compound & case & functional & remark & initial-state indium 1s core-electron binding energy minus its mean value in the film without defects [eV] & initial-state In 1s core-level binding energy shift relative to the same atom in the defect-free structure [eV] \\
\hline
a-InGaZnO4 (low density, 5.53 g/cc) & In atom (neighbours O at 2.09, 2.15, 2.17, 2.19, 2.20 and 2.49 Å; nearest metal In at 3.25 Å; 2.77 Å from the defect) at interstitial H (charge +1; as a hydroxyl; nearest metals In at 2.6 Å, Zn at 2.7 Å, In at 2.8 Å, Ga at 3.0 Å and In at 3.1 Å) & r²SCAN & not checked against measurements; a learned potential made the glass; without the cell's charged background, about 0.2 eV higher per unit of positive charge; with the core hole its sign may differ & -0.05 & 0.34 \\